{"compound": "zinc blende CdS", "system": "interstitial titanium atom (Ti_i)", "method": "DD-RSH-CAM", "ZPL of the conduction-band-to-defect transition (initial charge state +3) [eV]": 1.34, "lattice relaxation energy for electron capture by the +3 charge state [eV]": 0.56, "average vibrational quantum for electron capture by a centre of charge +3 [meV]": 36, "PL band maximum ħω_max for radiative capture of a CBM electron in charge state +3 [eV]": 0.78, "free-to-bound emission linewidth at 300 K (electron capture in charge state +3) [eV]": 0.43}
{"compound": "film of Hf2Cu on CdZnTe2(001)", "method": "r2SCAN", "interfacial energy γ [J m⁻²]": 0.10}
{"compound": "OsRb3Cs2O6", "space_group": "C2/m, #12", "system": "189Os Mössbauer resonance", "method": "r2SCAN", "osmium nuclear quadrupole coupling e²Qq [mm/s]": 14.25, "electric field gradient V_zz at Os [×10²¹ V/m²]": 20.0, "electric field gradient asymmetry η at the osmium nucleus": 0.11}
{"compound": "ordered Mg0.5Hg0.5S", "space_group": "Pna2_1, #33", "method": "r2SCAN", "rms atomic displacement of magnesium per Cartesian direction at 0 K [angstrom]": 0.061, "rms atomic displacement of mercury per Cartesian direction at 0 K [angstrom]": 0.046, "rms atomic displacement of sulfur per Cartesian direction at 0 K [angstrom]": 0.054}
{"compound": "YMg4Co", "space_group": "Pmma", "method": "r2SCAN", "number of interstitial electrons per formula unit": 0.19}
{"compound": "Y3IrPd2", "space_group": "Cmmm", "system": "193Ir Mössbauer spectrum", "method": "r2SCAN", "Ir Mössbauer ΔE_Q [mm/s]": 0.25, "electric field gradient V_zz at Ir [×10²¹ V/m²]": 1.63, "electric field gradient asymmetry η at the iridium nucleus": 0.15}
{"compound": "Cs2LiVS4", "space_group": "Fddd", "system": "electrons", "method": "HSE06 with spin–orbit coupling", "Seebeck coefficient (1e+18 cm⁻³ doping, 300 K) [uV/K]": -553, "Seebeck coefficient (1e+19 cm⁻³ doping, 300 K) [uV/K]": -356, "Seebeck coefficient (1e+20 cm⁻³ doping, 300 K) [uV/K]": -171, "Seebeck coefficient (1e+21 cm⁻³ doping, 300 K) [uV/K]": -61}
{"compound": "cubic PrN(100)/monoclinic Bi2Se3O10(100) heterojunction", "method": "r2SCAN+rVV10 with HSE06 band edges", "remark": "4f levels left out; this method missed its lab check", "conduction-band offset (PrN minus Bi2Se3O10) [eV]": -0.34}
{"compound": "amorphous In11Te89", "method": "r2SCAN with HSE06's shift", "computed Tauc bandgap E_g [eV]": 0.676}
{"compound": "Hf5CuPb3", "space_group": "P63/mcm", "system": "neutral Pb vacancy, Pb-rich", "method": "r2SCAN", "remark": "ends as Cu on Pb's site beside a vacancy of Cu", "ΔE_f [eV]": 1.1}
{"compound": "In2IrLa5", "space_group": "Pbam, #55", "method": "r2SCAN", "electric field gradient V_zz at Ir [×10²¹ V/m²]": 42.6, "electric field gradient asymmetry η at the iridium nucleus": 0.24, "Ir quadrupolar coupling constant C_Q (absolute value) [MHz]": 841, "highest ν_NQR(Ir) [MHz]": 424}
{"compound": "R3c BiFeO3(11-20) on Cmce BaB2Se6(001)", "method": "r2SCAN+rVV10", "ideal work of separation [J m⁻²]": 0.54, "potential step due to the interface dipole [eV]": -1.12}
{"compound": "BiSr5As2", "space_group": "I4/mcm, #140", "method": "r2SCAN+rVV10", "computed band gap E_g [eV]": 0.5}
{"compound": "C", "space_group": "Fd-3m, #227", "system": "arsenic-phosphorus pair (AsC–PC)", "method": "HSE06", "total magnetic moment in charge state +1 [μ_B]": 1}
{"compound": "CuPdS4", "space_group": "P-1", "method": "r2SCAN+rVV10", "Fermi-level density of states [per eV per atom]": 0.34}
{"compound": "BiLaO4", "space_group": "C2/c, #15", "system": "hole transport", "method": "HSE06 with spin–orbit coupling", "Seebeck coefficient (1e+18 cm⁻³ doping, 300 K) [uV/K]": 726, "Seebeck coefficient (1e+19 cm⁻³ doping, 300 K) [uV/K]": 528, "Seebeck coefficient (1e+20 cm⁻³ doping, 300 K) [uV/K]": 332, "Seebeck coefficient (1e+21 cm⁻³ doping, 300 K) [uV/K]": 154}
{"compound": "Cr6FeRh5", "space_group": "Immm", "method": "r2SCAN", "E_hull [meV per atom]": 55}
{"compound": "Au2GaSn", "space_group": "Pmmn", "method": "r2SCAN", "electric field gradient V_zz at Au [×10²¹ V/m²]": -13.2, "electric field gradient asymmetry η at the gold nucleus": 0.08, "Au quadrupolar coupling constant C_Q (absolute value) [MHz]": 174, "highest ν_NQR(Au) [MHz]": 87.3}
{"compound": "Sn4IrNi3Sc2", "space_group": "P-4m2, #115", "method": "r2SCAN", "Ir quadrupolar coupling constant C_Q (absolute value) [MHz]": 125, "highest ν_NQR(Ir) [MHz]": 62.3}
{"compound": "Pt3Pa2Li", "space_group": "C2/m, #12", "method": "r2SCAN", "electric field gradient asymmetry η at the lithium nucleus": 0.04}
{"compound": "AlAuZr4N2", "space_group": "P-6m2, #187", "system": "197Au Mössbauer resonance", "method": "r2SCAN", "Au Mössbauer ΔE_Q [mm/s]": -5.43, "electric field gradient V_zz at Au [×10²¹ V/m²]": -51.2, "electric field gradient asymmetry η at the gold nucleus": 0.00}
{"compound": "Li2O", "space_group": "Fm-3m", "system": "Ca on Li's site, in the growth that favours it most", "method": "r2SCAN with HSE06 band edges", "formation energy at the VBM for charge state +1 [eV]": -1.50}
{"compound": "PdSrBa5", "space_group": "Immm, #71", "method": "r2SCAN", "Pd quadrupolar coupling constant C_Q (absolute value) [MHz]": 89.3, "highest ν_NQR(Pd) [MHz]": 26.8}
{"compound": "tetragonal CoSn2(110)/tetragonal BiOF(001) Schottky contact", "method": "r2SCAN+rVV10 with HSE06 band edges", "remark": "this method failed a lab check: a barrier's change between two metals on one substrate", "Φ_Bn [eV]": 0.43}
{"compound": "Sc4Ni2PtZn", "space_group": "R-3m", "method": "r2SCAN", "electric field gradient V_zz at Pt [×10²¹ V/m²]": -0.05, "electric field gradient asymmetry η at the platinum nucleus": 0.00}
{"compound": "Ru3V2Ti", "space_group": "P4/mmm, #123", "method": "r2SCAN", "site-resolved magnetic moment (Ti) [μ_B]": 0.05}
{"compound": "IrTiBaO6", "space_group": "P312, #149", "method": "r2SCAN", "electric field gradient V_zz at Ir [×10²¹ V/m²]": 1.81, "electric field gradient asymmetry η at the iridium nucleus": 0.35, "Ir quadrupolar coupling constant C_Q (absolute value) [MHz]": 35.6, "highest ν_NQR(Ir) [MHz]": 18.2}
{"compound": "In2AuYb", "space_group": "Cmcm, #63", "system": "197Au Mössbauer resonance", "method": "r2SCAN", "Au Mössbauer ΔE_Q [mm/s]": 0.72, "electric field gradient V_zz at Au [×10²¹ V/m²]": 6.68, "electric field gradient asymmetry η at the gold nucleus": 0.35}
{"compound": "Ga2BaGeSe6", "space_group": "P1, #1", "method": "r2SCAN+rVV10", "rms atomic displacement of barium per Cartesian direction at 0 K [angstrom]": 0.050, "rms atomic displacement of gallium per Cartesian direction at 0 K [angstrom]": 0.044, "rms atomic displacement of germanium per Cartesian direction at 0 K [angstrom]": 0.042, "rms atomic displacement of selenium per Cartesian direction at 0 K [angstrom]": 0.046}
{"compound": "NiIr", "space_group": "C2/m", "system": "193Ir Mössbauer spectrum", "method": "r2SCAN", "Ir Mössbauer ΔE_Q [mm/s]": 0.99, "electric field gradient V_zz at Ir [×10²¹ V/m²]": 6.33, "electric field gradient asymmetry η at the iridium nucleus": 0.33}
{"compound": "LaNbSi", "space_group": "P4/nmm", "method": "r2SCAN", "net spin moment [μB per atom]": 0.0}
{"compound": "LiCm2IrO6", "space_group": "P2_1/c, #14", "system": "193Ir Mössbauer resonance", "method": "r2SCAN", "Ir Mössbauer ΔE_Q [mm/s]": 2.94, "electric field gradient V_zz at Ir [×10²¹ V/m²]": 18.5, "electric field gradient asymmetry η at the iridium nucleus": 0.44}